| formula | system | functional | remark | initial-state contribution to the Ga 1s binding energy shift from the average over Ga atoms in the defect-free film [eV] | Ga 1s BE shift (initial state only, same atom, defective minus pristine) [eV] |
|---|---|---|---|---|---|
| melt-quenched amorphous InGaZnO₄ (quench rate 3 K/ps) | Ga atom (neighbours O at 1.86, 1.86, 2.10 and 2.12 Å; H at 1.61 Å; nearest metal Zn at 3.09 Å; 1.5 Å from the defect) at an O vacancy holding one H (charge +1; as H on metal; the missing O was bonded to 1 In and 2 Ga; nearest metals Ga at 1.5 Å, Ga at 2.0 Å, In at 2.5 Å, In at 3.2 Å and Ga at 3.6 Å) | r2SCAN | not checked against measurements; a learned potential made the glass; includes a lasting rearrangement of the glass; without the cell's charged background, about 0.2 eV higher per unit of positive charge; with the core hole its sign may differ | 0.65 | 0.24 |